compound; theory; remark; standard deviation over sites of the filled Kohn-Sham level of H (charge -1) [eV]
a-In-Ga-O (In:Ga = 1:5) containing an H_i defect; HSE; "a learned potential made the glass; probably too shallow; leaves out levels buried in the valence band"; 0.22